Computed values

HSE06 ΔSCF on r2SCAN+rVV10 geometries predicts that a Cl atom (bonded to 2 Al) of intact adsorbed Al2Cl6 on low-cristobalite SiO2 (101) facet terminated by single silanols at 4.9/nm² (coverage 0.61 per nm²) (remark: not checked against measurements; partly dissociated, with a bond stretched by over 18%; at best metastable, as a reacted form is lower) has a Cl 2p3/2 binding energy shift relative to Cl bonded to 2 Al in gas-phase Al2Cl6 of -1.35 eV.

rev-vdW-DF2 predicts that the reaction TiF4* + Al* → TiF3* + AlF* on Al-terminated γ-TiAl(110) (remark: this method missed its lab check; the saddle is only one stage's, and another may be higher; DFT didn't follow the whole path) has an activation barrier from reactants adsorbed at infinite separation of 0.40 eV.

rev-vdW-DF2//r2SCAN+rVV10 predicts that the reaction O-H* + TiCl4 → O-TiCl3* + HCl on Cu2O(100) with bridging OH at an areal density of 5.6/nm², standing in for copper's native oxide (1.43 nm² cell) (remark: not checked against measurements; other bonds change too) has a reaction energy before product desorption, relative to the separated reactants of -1.20 eV, a reaction energy from the separated reactants to the separated products of -0.69 eV and an E_des of the gaseous product of 0.51 eV.

PBEsol on r2SCAN+rVV10 geometries gives a vacuum-separated HfO2 (001) slab containing 12 cation planes and constructed from the non-centrosymmetric orthorhombic structure (space group Pca2_1) (polar axis c, 1×2 cell, with 1 × (O²⁻ added on the positive face and O²⁻ taken off on the negative face) per 52 Å² cell) (remark: not checked against measurements) a surface formation energy (mean of both faces) of 1.9 J m⁻², an E_rel (reference: bulk monoclinic P21/c) of 324.5 meV per cation, an E_rel of the parent crystal (reference: bulk monoclinic P21/c) of 60.0 meV per cation and a vacuum-level shift on going from the negatively to the positively polarised face of -0.01 eV.